DFT results

Within HSE03, an atomically thin sheet of WSeTe in P63mc (number of layers: 2) (remark: doubtful: the step to a band edge, which was taken from another method's bands, may not hold here) is found to have an IP of 4.18 eV.

A Sb_{P} center in a sheet of phosphorus (3.12% Sb-doped) was studied in LDA (remark: doubtful), where its IP equals 6.28 eV.

Within TPSS, the (001) surface of silicon in C2/m (H-passivated thin film, t = 7.9 Å) is found to have an IP of 5.07 eV.

The (11-20) surface of magnesium germanium nitride in P3m1 (8.0 Å slab) was studied in PBEsol, where its IP equals 4.95 eV.